First-principles data

Task: estimate the CCSD(T)//ωB97X-D3(BJ) result for cleavage of the MoBr₃–O bond in gas-phase MoOBr₃ (remark: not checked against measurements; some of this molecule's thresholds have a large triples correction).
Answer: bond dissociation energy at 0 K 6.21 eV

Task: estimate the PBE0-D3(BJ)/SMD//B3LYP-D4 with 12 explicit outer waters result for the reaction [Cu(H₂O)₄]⁺ + SO₄²⁻ ⇌ [Cu(SO₄)(H₂O)₂]⁻ + 2 H₂O in aqueous solution (ligand, in any protonation state: sulfate) (remark: the same calculation in ωB97M-V/SMD missed its lab check; the method's mean absolute error on like measurements is 2.2 log units).
Answer: log10 of the binding constant at 25 °C 4.1

Task: estimate the RPBE//rev-vdW-DF2 result for MoO2Cl2 adsorbed on Si-terminated tetragonal MoSi2(112) (remark: the same calculation in rev-vdW-DF2 missed its lab check on binding energies; some starts fell apart, so it may be short-lived).
Answer: harmonic free energy of adsorption at 10 Pa (200 °C) 0.03 eV, harmonic free energy of adsorption at 10 Pa (300 °C) 0.32 eV and harmonic free energy of adsorption at 10 Pa (400 °C) 0.60 eV

Q: What does ωB97M-V/SMD//B3LYP-D4 give for the aqueous oxidation of the Si-Si bond of Si(BH3⁻)(SiH3)(OH)-SiH3 (a cluster model of silicon with boron) by HO2⁻ (3 further explicit waters, etchant at 1 mol/L, an alternative to the lowest path found, one-step oxidation) (remark: this method missed its lab check; continuum solvation is poor at so high a charge)?
A: The Gibbs energy barrier at 25 °C (largest rise from the reactants or any minimum reached first) is 66.5 kJ/mol.